formula & space group & system & theory & remark & result \\
\hline
Sc$_{4}$PtCu$_{2}$Al & R$\bar{3}$m, #166 & (11$\bar{2}$0) surface plane, slab thickness = 6.9 Å & PBEsol & - & electronic density of states near the Fermi level (within about 0.2 eV) 0.933 states/eV per atom \\
LaRhPdSi$_{2}$ & I$\bar{4}$m2, #119 & (100) surface plane, slab thickness = 4.1 Å & HSE06 & doubtful: it includes the strain energy of another functional's geometry & surface energy per unit area 1.4 J m⁻² \\
ScPo & P63/mmc & (11-20) surface, 6.0 Å film & r2SCAN+D3(BJ) & - & vacuum work function 3.3 eV \\
Co3Cu4 & R3m & - & r2SCAN & - & calculated electronic band gap 0.0 eV \\